Simulation summary

Compound & Space group & Case & Theory & Remark & DOS near E_F (about ±0.4 eV) [states/eV per atom] \\
\hline
Nb2CN & #166 & Ti on the Nb site (TiNb), 25% Ti doping & WC & - & 0.351 \\
Bi2Rb & #141 & - & GGA-PBE & - & 0.579 \\
TaSi4C5 & #156 & Ge on the Si site (GeSi) (site 1 of 4), sublattice concentration 1/16 & r²SCAN & doubtful: the average over energy may be far from the value at the Fermi level itself, and can even change the other way & 0.166 \\
Ta3CN2 & #155 & - & optB86b-vdW & - & 0.436 \\